Calculated properties

r²SCAN predicts that Au3 Ba6 Br2 (C2/m) has a volume per atom of 42.3 A^3/atom.
r²SCAN predicts that Rh2TiSb (I4/mmm) has a volume per atom of 15.6 A^3/atom.
r²SCAN predicts that Co2 Ni8 Rh1 (C2/m) has a volume per atom of 10.9 A^3/atom.
r²SCAN predicts that Mn1 Sc1 Se3 (R-3) has a volume per atom of 22.6 A^3/atom.